DFT results

| Formula | Space group | Functional | Formation energy per atom [eV atom⁻¹] | experimental value |
|---|---|---|---|---|
| AuZn | I41/amd | r2SCAN | -0.22 | AuZn (Pm-3m): formation enthalpy -46.1 kJ/mol, or -0.239 eV/atom (298 K) |
| Sc6Ni5Ag | Cmmm, No. 65 | r2SCAN | -0.41 | - |